With RPBE on rescaled r2SCAN geometries, we obtain for helium diffusing interstitially in orthorhombic rhodium silicide (RhSi) in Pnma (along the migration path, He displaces a host Si atom and occupies its site) (remark: not checked against measurements) a migration barrier for 3D diffusion without ZPE correction of 1.18 eV and an energy barrier to diffusion in 3D with zero-point vibrational energy from r2SCAN of 1.12 eV.

With PBEsol on rescaled r2SCAN geometries, we obtain for carbon diffusing interstitially in cubic platinum dialuminide (PtAl2) in Fm-3m (host Pt pushed off its site and replaced by C in the relaxed initial state) (remark: not checked against measurements; the lowest interstitial has a host atom off its site, which may take a high barrier to reach; in the undisturbed crystal it would dissolve less, bind to vacancies more strongly and perhaps move faster) a migration barrier for 3D diffusion without ZPE correction of 1.55 eV and an energy barrier to diffusion in 3D with zero-point vibrational energy from r2SCAN of 1.55 eV.

Calculations on oxygen diffusing interstitially in tetragonal TiTaN2 (titanium tantalum nitride) in I4_1/amd (along the migration path, O displaces a host N atom and occupies its site) with RPBE on rescaled r2SCAN geometries (remark: not checked against measurements; the real crystal is probably full of vacancies, unlike this ideal one) yield a migration barrier for 3D diffusion without ZPE correction of 1.20 eV and an energy barrier to diffusion in 3D with zero-point vibrational energy from r2SCAN of 1.17 eV.

With DFT-r2SCAN, we obtain for hydrogen diffusing interstitially in cubic nickel disilicide (NiSi2) in Fm-3m (remark: not checked against measurements; reaching this path from the most stable site may cost more) a migration barrier for 3D diffusion without ZPE correction of 0.19 eV and a ZPE-corrected migration barrier for 3D diffusion of 0.19 eV.

With DFT-r2SCAN, we obtain for Ar migration by the interstitial mechanism in TiSi in Pnma (remark: not checked against measurements; the small cell strains the interstitial, raising its energy; the small cell strains the saddle, raising its energy; the barrier for three-dimensional diffusion is at rougher settings; one hop wasn't confirmed by a DFT saddle, so a barrier may be higher) a migration barrier for 3D diffusion without ZPE correction of 2.08 eV and a ZPE-corrected migration barrier for 3D diffusion of 2.07 eV.

With RPBE on rescaled r2SCAN geometries, we obtain for oxygen diffusing interstitially in trigonal divanadium nitride (V2N) in P-31m (remark: not checked against measurements) a migration barrier for 3D diffusion without ZPE correction of 2.46 eV and an energy barrier to diffusion in 3D with zero-point vibrational energy from r2SCAN of 2.44 eV.

With PBEsol on rescaled r2SCAN geometries, we obtain for carbon diffusing interstitially in cubic tungsten mononitride (WN) in Pm-3m (along the migration path, C displaces a host N atom and occupies its site) (remark: not checked against measurements; a lower path may have been missed; reaching this path from the most stable site may cost more) a migration barrier for 3D diffusion without ZPE correction of 5.54 eV and an energy barrier to diffusion in 3D with zero-point vibrational energy from r2SCAN of 5.53 eV.

Calculations on chlorine diffusing interstitially in tetragonal TiAlN2 (titanium aluminum nitride) in I4_1/amd (host N pushed off its site and replaced by Cl in the relaxed initial state) with RPBE on rescaled r2SCAN geometries (remark: not checked against measurements; the small cell strains the interstitial, raising its energy; the small cell strains the saddle, raising its energy; a lower path may have been missed) yield a migration barrier for 3D diffusion without ZPE correction of 3.54 eV and an energy barrier to diffusion in 3D with zero-point vibrational energy from r2SCAN of 3.53 eV.